DFT-HSE06 gives triclinic MgZnSe$_{4}$C$_{4}$N$_{4}$ [P1] a calculated band gap of 4.3 eV. the Bethe-Salpeter equation (on r2SCAN's bands) predicts that cubic Ca$_{3}$AsCl$_{3}$ [Pm$\bar{3}$m] has a binding energy of the lowest singlet exciton by the Bethe-Salpeter equation of 0.304 eV and a height of the lowest singlet exciton above the lowest triplet of 113.0 meV. r2SCAN+rVV10 predicts that Ag3SBr3Cl [C2] (no spin) has a density of 5.35 g/cm³ and a cohesive energy of 2.67 eV/atom. r2SCAN, from the optical spectrum predicts that tetragonal LiGe [I4$_{1}$/amd] has a plasma energy of the free electrons of 4.87 eV. DFT-r2SCAN gives orthorhombic AuRb$_{3}$CsSb [Cmcm] a volume of 43 Å³/atom. DFT-HSE06 predicts that rhombohedral TiBi$_{2}$CaO$_{6}$ [R3] has a static permittivity of 30. DFT-HSE06 gives orthorhombic In$_{3}$TlBr$_{4}$ [Pmm2] a calculated least direct gap of 1.86 eV. DFT-r2SCAN predicts that antifluorite sodium selenide has a net moment of 0.0 μB/atom.